Computed values

[DFT-LDA] cubic CaSiO3 perovskite [Pm-3m], at 6 GPa: hole mass (harmonic mean over directions) = 0.847 m_e
[r2SCAN meta-GGA] YSc₂Al₂N₅ [#12], -1% biaxial strain in the (001) plane: hole mass (harmonic mean over directions) = 0.480 m_e, energy relative to the unstrained cell = 3.627 meV/atom, mean in-plane stress, positive in tension = -5.108 GPa
[AM05] B₄SbAsP₂ [#6] (remark: doubtful: the gap is so narrow that the bands may be inverted): hole mass (harmonic mean over directions) = 0.341 m_e
[HLE16] SiP₂O₆F₂ [#147], -0.75% biaxial strain in the (0001) plane (remark: doubtful): hole mass (harmonic mean over directions) = 3.427 m_e